Computed values

L12 Ni3Mn (Pm-3m), +1% uniaxial strain along [001] by HSE06 (remark: without LO-TO splitting) -> highest-frequency Γ mode without LO–TO splitting 290 1/cm
In3CuSb2S2 (P-4m2) by LDA -> D(E) averaged from about 0.2 eV below to about 0.2 eV above EF 0.162 states/eV per atom, arithmetic mean of the Voigt and Reuss shear moduli 19.34 GPa, E_Hill 52.24 GPa, elastic modulus C11 97.76 GPa, elastic modulus C12 39.08 GPa, elastic modulus C13 49.78 GPa
CsCl-type BaTe, at 3 GPa by PBEsol -> directionally averaged lattice thermal conductivity κL at 300 K 3.330 W/m-K, orientation-averaged phonon thermal conductivity at 300 K for isotopically pure material 3.364 W/m-K
ZrNbRe2 (P4/mmm) by PBEsol (remark: without LO-TO splitting) -> highest-frequency Γ mode without LO–TO splitting 282 1/cm
AlAsSiSe (P3m1) by r2SCAN+D3(BJ) -> atomic volume 23.9 Å^3/atom
AlScZr2 (Pmm2) by PBEsol -> Poisson's ratio (Voigt–Reuss–Hill average) 0.307, polycrystalline P-wave velocity 5.171 km/s, polycrystalline transverse sound velocity 2.729 km/s, Debye characteristic temperature from elastic data 331.5 K
CaGe2Zn2 (I4/mmm) by r2SCAN -> product of resistivity and electron mean free path along the c direction 27.52 10⁻¹⁶ Ω m²
InAlGa2Se6 (Cm) by LDA -> calculated electronic band gap 0.52 eV
SrGeV2O8 (C2/m) by PBEsol+U -> directionally averaged hole effective mass (harmonic mean) 1.886 m0
D022 Al3Ta, -1% biaxial strain in the (001) plane by EAM (force field) -> lowest ω_opt(Γ) (< 0 if imaginary) 105.5 1/cm
NiAs2 (C2/c), on the lattice of PdAs2 by r2SCAN -> mean distance to the closest neighbouring atom 2.404 angstrom, average Ni-site bond length (4 nearest neighbors) 2.417 angstrom
Al5NiLa3 (P-62m) by PBEsol+DMFT -> calculated electronic band gap 0.00 eV
ordered In0.75Al0.25As0.5Sb0.5 (Cmm2), -1% uniaxial strain along [010] by PBEsol -> energy relative to the unstrained structure 0.631 meV/atom, uniaxial stress σ (positive in tension) -0.635 GPa
Zn2Ga2S5 (P-3m1) by r2SCAN+D3(BJ) (remark: without LO-TO splitting) -> highest-frequency Γ mode without LO–TO splitting 453 1/cm
Ga2Al2N3Sb (P3m1), at 5 GPa by WC -> D(E) averaged from about 0.2 eV below to about 0.2 eV above EF 0.150 states/eV per atom
GaAlTe5 (I-4) by SCAN+rVV10 -> atomic volume 31.6 Å^3/atom
AlVNb6 (Pm-3) by PET-MAD-S 1.6 (machine-learned potential) -> arithmetic mean of the Voigt and Reuss shear moduli 41.04 GPa, E_Hill 112.2 GPa, elastic modulus C11 184.1 GPa, elastic modulus C12 119.5 GPa, elastic modulus C44 48.18 GPa, Poisson's ratio (Voigt–Reuss–Hill average) 0.367
Cs2TeO3 (P321) by r2SCAN -> static relative permittivity 8.5
LaFBr2 (P6_3/mmc), -1.5% uniaxial strain along [11-20] by HSE06+D3 (remark: without LO-TO splitting) -> highest-frequency Γ mode without LO–TO splitting 317 1/cm
InBr2 (C2/m) by HSE06+D3 -> calculated electronic band gap 3.20 eV
AlInSbBi (Pmm2) by PET-OMat-S (machine-learned potential) -> frequency of the highest optical mode at Γ in the computed cell 280.2 1/cm, formation energy referenced to the P-4m2 phases of In2SbBi and Al2SbBi 11.81 meV/atom
ordered Nb0.5Ta0.5WSi (Fmm2) by MACE-MPA-0 (machine-learned potential) -> atomic volume 15.0 Å^3/atom
ZrV5Au2 (P-4m2) by SCAN+rVV10 -> D(E) averaged from about 0.4 eV below to about 0.4 eV above EF 1.218 states/eV per atom
Cs2MgPbS4 (I-42m) by r2SCAN -> calculated electronic band gap 1.83 eV